Simulation summary

With HSE06+D3, we obtain for InTeO3F in No. 14 a computed energy band gap of 4.42 eV.

With HSE06, we obtain for ordered Sc3.5In1.5N in No. 65 a computed energy band gap of 0.00 eV.